First-principles data

DFT (r2SCAN) predicts that MoReS2Se2 (space group P-6m2) (-0.8% biaxial strain in the (0001) plane) has a calculated band gap of 0.00 eV.
DFT (LDA) predicts that RuVO4 (space group P2_1/c, #14) has a calculated band gap of 0.00 eV.